When orthorhombic Nb7MoN8 in Pmm2 (+1.6% biaxial strain parallel to (010)) is calculated with PBE, the longest distance from N to its first shell of neighbours is 2.242 Å and the strain normal to the (010) plane is -0.905 %.